Crystal  System  Method  Remark  Result
Si(111), with one OH on each top Si atom  ordered monolayer of the silanetriol C18H40O3Si (O-H* + R-Si(OH)3 → O-Si(OH)2R* + H2O, R = octadecyl), 3.91 molecules per nm², 2 per cell  BEEF-vdW on rev-vdW-DF2 geometries  not checked against measurements; the silanes aren't cross-linked  grafting energy per molecule from the vapour onto the ungrafted surface (favourable when negative) -1.59 eV
Rh(ads) on Rh(111) (Zn precoverage: 11.9 atoms per nm²)  1.01 nm² cell  rev-vdW-DF2  -  net charge of the adsorbed species by Bader analysis -0.32 e; work-function difference between the surface with and without the adsorbate 0.06 eV; highest harmonic wavenumber of the adsorbate 152 cm-1
hydroxylated monoclinic HfO2(-111) surface with terminal and bridging OH densities of 2.3 and 2.3 nm⁻², respectively  reaction O-H* + NiCp2 → O-Ni(C5H5)* + CpH (first ligand exchange), 1.31 nm² cell  HSE06-D3(BJ)//r2SCAN+rVV10  r2SCAN+rVV10 missed its lab check on barriers; a higher saddle may lie on the way; a spin crossing wasn't calculated; the saddle may be that of another motion  Ea from an intermediate 1.39 eV; saddle-point energy relative to the separated reactants 0.11 eV; reverse activation energy from an intermediate 1.31 eV; ΔE‡_overall, largest rise from any state to a subsequent one, desorption step included 1.45 eV
rhombohedral LaAlO3  F_{i}  DD-RSH-CAM  a lower state may be missing; this method missed its lab check  maximum stable charge state 1 e; lowest stable charge state -1 e
regular As-As bond with added NH near the interface of Al2O3 on As-terminated GaAs(001)  1.0 Å into the GaAs from interface 1, the upper As-terminated (001) face of GaAs against Al2O3  HSE  one site in one model; the passivant doesn't stay bonded at the defect  net spin moment of the cell at charge -1 1 μB; largest atomic Hirshfeld spin population, on As, charge state -1 0.37 μB
CH3CO* dissociation to CH2CO* + H* on the RuAl(110) surface exposing both Al and Ru  -  rev-vdW-DF2  -  carbon-hydrogen distance in the activated complex (bond being broken) 1.58 Å; ν_imag of the transition state (magnitude, slab frozen) 822 cm-1; net QTAIM charge on the adsorbate in the transition state -0.98 e; E_ZPE(TS) − E_ZPE(IS) -0.14 eV
near-interface O vacancy with added NH, for a-HfO2 on a-In2O3  0.0 Å into the amorphous HfO2 from interface 1  HISS  one site in one model; a lower state of another sort isn't counted; a lower structure may be missing; the passivant doesn't stay bonded at the defect; the defect moves or rebonds away from this site; includes a wider rearrangement of the stack; its depth differs with its charge; not checked against measurements  BE w.r.t. free NH radical (EF at amorphous In2O3 VB maximum, positive = bound) 9.68 eV
polar o-phase (Pca21) ZrO2 (001) film with 6 layers of metal ions and vacuum on both sides  polar axis c, with 2 × (F⁻ added on the positive face and O replaced by F on the negative face) per 27 Å² cell, faces named by its polarization as cut  LDA on r2SCAN+rVV10 geometries  not checked against measurements; the film left that phase as it relaxed, and what it became depends on the search; rough, as the bare film leaves this phase  energy of reaction of HF with the clean slab to give surface charges and H2O, per charge pair (negative if downhill) -3.034 eV
SiCl4* → SiCl3* + Cl* on Co/Si-terminated CoSi(100) with 3.4 preadsorbed CO per nm²  1.17 nm² cell  rev-vdW-DF2  this method missed its lab check on clean surfaces' barriers; DFT didn't follow the whole path  intrinsic activation energy of the surface step, from the adsorbed reactant 0.47 eV; ΔETS relative to the clean surface (gas-phase reference for both) -0.24 eV
clean GaAs(110) (ε∥ = −1.5%)  reaction PH3(g) → PH2* + H* (dissociative adsorption; PH2 goes to the Ga atom and H to the As atom) at two bonded surface atoms (bare Ga and bare As), 1.31 nm² cell  HSE06-D3(BJ)//r2SCAN+rVV10  r2SCAN+rVV10 missed its lab check on barriers  Ea from the adsorbed state 1.49 eV; saddle-point energy relative to the separated reactants 0.54 eV; ΔE‡_rev 1.20 eV
Ca-Ge co-doped h-BN-like GaN (12.5% Ca, 12.5% Ge of cation sites), constrained to be planar  stress-free, one quasi-random Ga36Ca6Ge6N48 cell  r²SCAN  not checked against measurements  a-axis length 3.400 Å; cell parameter c 4.665 Å
Al(N(CH3)2)2(dmap) adsorbed on Al-terminated NiAl(100)  dmap: 1-dimethylamino-2-propoxide  detailed balance with unit sticking on rev-vdW-DF2  this method missed its lab check on binding energies  log10 of the rate constant for desorption in s⁻¹ at 200 °C -13.9; log10 of the rate constant for desorption in s⁻¹ at 300 °C -7.9; log10 of the rate constant for desorption in s⁻¹ at 400 °C -3.7
H3O⁺-mediated acidic hydrolysis of the Si-H bond of Si(SiH3)F2-H in water (model of silicon)  3 further explicit waters, etchant at 1 mol/L, associative path  PBE0-D3(BJ)/SMD//B3LYP-D4  this method missed its lab check; in ωB97M-V/SMD it lies below a neighboring minimum, so is no barrier from that side; probably too high, as the hydronium must stay beside the bond  free energy of the hydrogen-transfer transition state TS2 with respect to the isolated reactants at 25 °C 62.5 kJ mol⁻¹
AlN(0001) with a 3:4 ratio of adsorbed F to top-layer Al  C atom (bonded to H and 2 C; C-C 1.41 Å; one of 4 alike) of intact adsorbed aniline, coverage 1.00 per nm²  PBEsol ΔSCF on r2SCAN+rVV10 geometries  its lab check passed, but had no case like this; the slab has an unscreened polarization field; the slab's own field lowers the top's lines by roughly 0.55 eV against the substrate's; a bond of the surface opens  BE(C 1s) relative to E_vac of the surface prior to adsorption (single-line experimental calibration) 291.24 eV
*Al(CH3)3 decomposition to *Al(CH3)2 + *CH3 over the Al-terminated (110) facet of Al3Ta already covered by 5.7 I adatoms per nm²  1.4 nm² cell  r2SCAN+rVV10//rev-vdW-DF2  the same calculation in rev-vdW-DF2 missed its lab check on clean surfaces' barriers; only an estimate, as no saddle converged; it binds differently on the clean surface; the clean surface's value is doubtful  ΔETS relative to the clean surface (gas-phase reference for both) 0.71 eV
a-In-Zn-O (cation ratio In:Zn = 1:3)  Zn atom (bonded to 4 O at 1.95 to 2.03 Å), defect-free, quenched sample 6  LAK on r2SCAN geometries  such values missed their lab check; a learned potential made the glass  C_Q(⁶⁷Zn) -20.9 MHz